Calculated properties

r2SCAN meta-GGA predicts that selenium substituting for oxygen in monoclinic HfO2 (space group P21/c) (at the O site with 4 Hf neighbors (average distance 2.20 Å), spin moment 0 μB in the +6 charge state and 1 μB in the +5 charge state, with the +6 charge state in a metastable structure) (remark: it has rearranged away from the named sites; one charge is never the lowest (negative U); an unsure charge correction; one vibration describes it poorly; one charge would lose its carrier to a band; such values missed their lab check) has an effective phonon energy at charge +6, +6/+5 configuration coordinate of 20 meV, a HR factor, q = +5, starting at the q = +6 geometry of 150, an effective phonon energy at charge +5, +6/+5 configuration coordinate of 19 meV and a full width at half maximum of the emission band at 0 K for electron capture at charge +6 of 0.57 eV.